| crystal | symmetry | functional | remark | formation energy per atom [eV per atom] | experimental value |
|---|---|---|---|---|---|
| Ge4SnC3 | P3m1 | DFT-HSE06 | - | 0.73 | - |
| ScInGa2N4 | C2/m | DFT-PBEsol | - | -0.50 | - |
| tetragonal MgIn$_{2}$S$_{4}$ | P-42m, tetragonal | DFT-PBEsol | - | -0.81 | - |
| orthorhombic Ag$_{2}$SnSSe$_{2}$ | Cmc2$_{1}$, orthorhombic | optPBE-vdW | - | -0.24 | - |
| trigonal Al$_{2}$AuCu$_{9}$ | P-3m1, trigonal | MACE-MPA-0 (machine-learned potential) | - | -0.12 | - |
| orthorhombic GaSc$_{3}$InN$_{5}$ | Imm2, orthorhombic | rev-vdW-DF2 | doubtful: it includes the strain energy of another functional's geometry | -1.23 | - |
| monoclinic ordered Sc$_{2}$Te$_{1.75}$S$_{1.25}$ | C2, monoclinic | DFT-PBEsol | - | -1.50 | - |
| trigonal MgAs$_{2}$O$_{6}$ | P-31m, trigonal | DFT-r2SCAN | - | -1.82 | - |
| cubic Pt$_{2}$CuGa | Fm-3m, cubic | PET-MAD-S 1.6 (machine-learned potential) | - | -0.49 | - |
| tetragonal PdNiGaAl | P4mm, tetragonal | DFT (LDA) | - | -0.66 | - |
| orthorhombic ordered Sc$_{2}$Se$_{2.5}$S$_{0.5}$ | Fdd2, orthorhombic | vdW-DF3-opt2 | doubtful: it includes the strain energy of another functional's geometry | -1.82 | - |
| orthorhombic BaYAgSTeSe | Cmc2$_{1}$, orthorhombic | optB86b-vdW | doubtful: it includes the strain energy of another functional's geometry | -1.58 | - |
| monoclinic Sc$_{5}$GaN$_{6}$ | P2/m, monoclinic | DFT-PBEsol | - | -1.72 | - |
| cubic La$_{3}$Al | Pm-3m, cubic | PET-MAD-S 1.6 (machine-learned potential) | - | -0.22 | - |
| trigonal Cd$_{3}$Zn$_{3}$Se$_{5}$Te | P3m1, trigonal | DFT-r2SCAN | - | -0.73 | - |
| HfPt2S5Se | P3m1 | rev-vdW-DF2 | - | -0.92 | - |
| orthorhombic PbCd$_{3}$SeTe$_{3}$ | Pmm2, orthorhombic | DFT-r2SCAN | - | -0.52 | - |
| orthorhombic V$_{5}$NbC$_{2}$N$_{4}$ | Amm2, orthorhombic | optB86b-vdW | doubtful: it includes the strain energy of another functional's geometry | -0.84 | - |
| trigonal Ba$_{3}$ZrTi$_{2}$O$_{9}$ | P-3m1, trigonal | DFT-PBEsol | - | -3.28 | - |
| HfPtSn2S8 | C2/m | DFT-PBEsol | - | -0.68 | - |
| trigonal Co$_{2}$Si$_{3}$ | P-3m1, trigonal | DFT (LDA) | - | -0.62 | - |
| orthorhombic MgCd$_{2}$S$_{3}$ | Immm, orthorhombic | DFT-HSE06 | - | -0.95 | - |
| hexagonal MoPt$_{3}$ | P6$_{3}$/mmc, hexagonal | DFT-r2SCAN | - | -0.25 | - |
| KLiMgSe2 | I-4m2 | DFT-r2SCAN | - | -1.49 | - |
| NbPd6Zn | P4/mmm | DFT-HSE06 | doubtful: it includes the strain energy of another functional's geometry | -0.58 | - |
| Y2Ir2In | Immm | PET-OMat-S (machine-learned potential) | - | -0.77 | - |
| tetragonal ZnY$_{2}$ScN | P4/mmm, tetragonal | r2SCAN+D3(BJ)-ATM | - | -1.02 | - |
| cubic ordered Mg$_{0.75}$Cd$_{0.25}$ | Fm-3m, cubic | SOGGA | - | -0.04 | CdMg3 (P63/mmc): formation enthalpy = -22.6 kJ/mol, or -0.0586 eV/atom (298 K) |
| monoclinic In$_{2}$B$_{2}$AsP$_{3}$ | Pm, monoclinic | DFT-r2SCAN | - | -0.04 | - |
| rhombohedral Ag$_{3}$NbSe$_{3}$Te | R3m, rhombohedral | DFT-r2SCAN | - | -0.46 | - |
| monoclinic NbMo | C2/m, monoclinic | MACE-MPA-0 (machine-learned potential) | - | -0.09 | - |
| tetragonal Cs$_{2}$HfCl$_{4}$Br$_{2}$ | I4/mmm, tetragonal | TM | - | -2.10 | - |